1. bare a-InGaZnO4 surface, surface Zn atom (bonded to 3 O; 1.2 Å below the adsorbate-free surface's top heavy atom) beside intact adsorbed SiMe3(NHSiMe3), θ = 0.86 nm⁻²: PBEsol ΔSCF on r2SCAN+rVV10 geometries (remark: its lab check passed, but had no case like this; one small patch, and a learned potential made the glass; its calibration, in a metal, may not carry over; a bond of the surface opens) core-level Zn 2p3/2 binding energy (from the vacuum level of the adsorbate-free surface, calibrated to one measured line) 1027.31 eV
2. hydroxylated wurtzite ZnO(0001) (5.6 bridging OH/nm²), surface Zn atom (bonded to 3 O, and to N of the adsorbate; 1.1 Å below the adsorbate-free surface's top heavy atom) beside the adsorbed product of the step OH* + aniline → NHPh* + H2O, θ = 0.92 nm⁻²: r2SCAN ΔSCF on r2SCAN+rVV10 geometries (remark: the slab has an unscreened polarization field; the slab's own field lowers the top's lines by roughly 0.2 eV against the substrate's; its calibration, in a metal, may not carry over; the product may have lower forms) core-level Zn 2p3/2 binding energy (from the vacuum level of the adsorbate-free surface, calibrated to one measured line) 1024.24 eV